First-principles data

At the transition-state theory on rev-vdW-DF2//r2SCAN+rVV10 level, the reaction O-H* + MoOCl4 → O-MoCl4(OH)* on (101) surface of α-cristobalite SiO2 with 4.9 single Si-OH groups per nm² (1.63 nm² supercell, gas pressure 10 Pa) (remark: this method missed its lab check on sticking probabilities; a higher saddle may lie on the way; with estimated vibrations) shows a log10 of the rate constant of the reaction from the adsorbed state in s⁻¹ (250 °C) of 8.6.
At the transition-state theory on rev-vdW-DF2//r2SCAN+rVV10 level, the reaction Mo(CO)6 → MoC6O6(NH2)* (in which the surface's Si-N bond parts, with what it took from the surface in brackets) at a full inhibitor layer of butanoic acid (bound by nPrCOOH + NH2* → C4H7O2* + NH3; 4.3 per nm²), less one molecule per cell, on amorphous Si3N4 with 4.3 NH2 and 4.3 NH per 100 Å² of surface (1.16 nm² supercell, gas pressure 10 Pa) (remark: not checked against measurements; its edge-sharing tetrahedra may be unusually reactive; one patch of a glass that a learned potential made; the slab has a lower form; with estimated vibrations) shows a log10 of the rate constant of the reaction from the adsorbed state in s⁻¹ (250 °C) of -5.4.